When a (110) slab of PdPt4Ti5 (P4/mmm) (3.9 Å thick layer) is calculated with PET-OMat-S (machine-learned potential), the surface energy is 1.90 J m⁻².
We ran HSE06 hybrid DFT on a film, in (101) orientation, of InAg2Sr2 (about 9 Å thick, orientation given in the ordered crystal's axes, with calcium in place of the outermost strontium) and found that its WF is 2.95 eV.